Compound & Space group & Theory & Result \\
\hline
Cu1 Pt3 Si4 Y2 & P$\bar{4}$m2 & r2SCAN & absorptive part of the interband relative permittivity at 3 eV 10; absorptive part of the interband relative permittivity at 5 eV 8.3 \\
Al2 Ba1 Ga1 Pt1 & I4mm & r2SCAN & absorptive part of the interband relative permittivity at 3 eV 9.9; absorptive part of the interband relative permittivity at 5 eV 6.1 \\
P1 Te1 Zr2 & P6$_{3}$/mmc & r2SCAN & absorptive part of the interband relative permittivity at 0.5 eV 24; absorptive part of the interband relative permittivity at 0.75 eV 31; absorptive part of the interband relative permittivity at 1 eV 40; absorptive part of the interband relative permittivity at 1.25 eV 24; absorptive part of the interband relative permittivity at 1.5 eV 16; absorptive part of the interband relative permittivity at 2 eV 9.9 \\
V4WIr5 & P4/mmm & r2SCAN & absorptive part of the interband relative permittivity at 0.5 eV 30; absorptive part of the interband relative permittivity at 0.75 eV 23; absorptive part of the interband relative permittivity at 1 eV 23; absorptive part of the interband relative permittivity at 1.25 eV 27; absorptive part of the interband relative permittivity at 1.5 eV 28; absorptive part of the interband relative permittivity at 2 eV 32 \\
Fe1 Mg1 Pd2 & P4/mmm & r2SCAN & absorptive part of the interband relative permittivity at 0.5 eV 60; absorptive part of the interband relative permittivity at 0.75 eV 67; absorptive part of the interband relative permittivity at 1 eV 50; absorptive part of the interband relative permittivity at 1.25 eV 31; absorptive part of the interband relative permittivity at 1.5 eV 26; absorptive part of the interband relative permittivity at 2 eV 21 \\
Cu2 Ni2 Sb4 Sr3 & P$\bar{3}$m1 & r²SCAN+rVV10 & absorptive part of the interband relative permittivity at 0.5 eV 17; absorptive part of the interband relative permittivity at 0.75 eV 14; absorptive part of the interband relative permittivity at 1 eV 9.2; absorptive part of the interband relative permittivity at 1.25 eV 13; absorptive part of the interband relative permittivity at 1.5 eV 11; absorptive part of the interband relative permittivity at 2 eV 7.8 \\
NbNi15Ge4 & P4/mmm & r2SCAN & absorptive part of the interband relative permittivity at 0.5 eV 28; absorptive part of the interband relative permittivity at 0.75 eV 53; absorptive part of the interband relative permittivity at 1 eV 61; absorptive part of the interband relative permittivity at 1.25 eV 67; absorptive part of the interband relative permittivity at 1.5 eV 54; absorptive part of the interband relative permittivity at 2 eV 27 \\
Nb3 Ni2 Pt3 & Immm & r2SCAN & absorptive part of the interband relative permittivity at 0.5 eV 85; absorptive part of the interband relative permittivity at 0.75 eV 52; absorptive part of the interband relative permittivity at 1 eV 50; absorptive part of the interband relative permittivity at 1.25 eV 41; absorptive part of the interband relative permittivity at 1.5 eV 36; absorptive part of the interband relative permittivity at 2 eV 33 \\